{"compound": "amorphous InGaZnO4", "system": "O atom (bonded to 2 Ga and 1 Zn; 3.90 Å from the defect) at interstitial H (charge +1; as a hydroxyl; nearest metals Ga at 2.4 Å, Zn at 2.5 Å, In at 2.7 Å, Ga at 2.8 Å and In at 3.1 Å)", "method": "DFT (r2SCAN)", "remark": "not checked against measurements; a learned potential made the glass; without the cell's charged background, about 0.2 eV higher per unit of positive charge; with the core hole its sign may differ", "initial-state O 1s core-level binding energy shift relative to the O average in the defect-free film [eV]": 0.13, "O 1s binding energy shift without final-state effects, relative to the same atom in the absence of the defect [eV]": 0.06}